First-principles data

ωB97M-V//ωB97X-D3(BJ) gives the gas-phase ion-pair formation e⁻ + CoCp(CO)(CNMe) → CoCp(CNMe)⁻ + CO⁺ + e⁻ (CNMe: methyl isocyanide) (remark: not checked against measurements; the double hybrid and the other functionals disagree; spin-contaminated) a 0 K thermochemical limit for the reaction of 14.81 eV.
DLPNO-CCSD(T)/CBS//B3LYP-D4 plus ωB97M-V/SMD solvation gives the reaction of SiH3-SiH3 with H2O in water breaking the Si-Si bond (Si cluster model) (no-adduct direct mechanism, +1 explicit H2O, neat water) (remark: this method missed its lab check) a Gibbs free energy of the reactant complex relative to the separated reactants at 25 °C of 20.8 kJ/mol, a TS ΔG relative to infinitely separated reactants, Si-O bond formation, Si-Si bond cleavage and H transfer, 25 °C of 167.2 kJ/mol and a Gibbs free energy of the product complex relative to the separated reactants at 25 °C of -52.6 kJ/mol.